Calculations on a free-standing 0.95 nm thick (110) film of ScAl (space group Pm-3m) (4 atomic layers, 300 K, current along [001]) with RPBE on rescaled r²SCAN geometries (remark: not checked against measurements) yield a ballistic conductance per width of 5.42 G₀/nm, a ballistic conductance per cross-sectional area of 0.435 ×10¹⁵ S/m², a ratio to the bulk's ballistic conductance per area of 1.15 and a ratio to the bulk's conductivity (at the same constant relaxation time) of 0.923.

Calculations on a single Pt adatom on Mo(211) with transition-state theory on r²SCAN+rVV10 (remark: this method missed its lab check on barriers; the slab's magnetism may be an artefact) yield a rate per path of hopping in the second easiest direction (25 °C) of 3.1e-09 s⁻¹, a rate per path of hopping in the second easiest direction (100 °C) of 4.2e-05 s⁻¹, a rate per path of hopping in the second easiest direction (250 °C) of 2.2 s⁻¹ and a rate per path of hopping in the second easiest direction (400 °C) of 910 s⁻¹.

With PBEsol, we obtain for the band of the bend of OH bonded to Sn (mixed with the Si-O stretch of OH bonded to Si; motion of the slab's own bonds; the higher in wavenumber of 2 such; one mode per cell) at the reacting site before the step Sn-O-H* + HfCl4 → Sn-O-HfCl3* + HCl (earlier: SnCl4 binds at O-H and loses Cl as HCl, then H2O replaces the grafted group's Cl with OH, releasing HCl (three times)) on α-cristobalite SiO2(101) with 4.9 single silanols per nm² (1.6 nm² cell) (remark: not checked against measurements) an infrared intensity (per cell, field normal to the surface) of 13 km/mol.

With B2GP-PLYP-D3(BJ)//ωB97X-D3(BJ), we obtain for the gas-phase dissociative electron attachment e⁻ + MgCp(vinyl) → Mg(vinyl) + Cp⁻ (remark: not checked against measurements) a thermochemical threshold energy at 0 K of 1.80 eV.